Calculated properties

| Crystal | Space group | Theory | Result |
|---|---|---|---|
| Ni<sub>3</sub>MgCaB | P6/mmm | r²SCAN | d<sub>NN</sub>(Ni–B) 2.00 Å; d<sub>NN</sub>(Mg–Ni) 2.64 Å; d<sub>NN</sub>(Ca–Ni) 2.93 Å; d<sub>NN</sub>(Ca–Mg) 3.03 Å |
| Rh<sub>5</sub>Th<sub>2</sub>Ge<sub>2</sub> | P4/mmm | r²SCAN | d<sub>NN</sub>(Rh–Ge) 2.39 Å; closest Rh–Rh contact distance 2.97 Å; d<sub>NN</sub>(Th–Rh) 2.97 Å |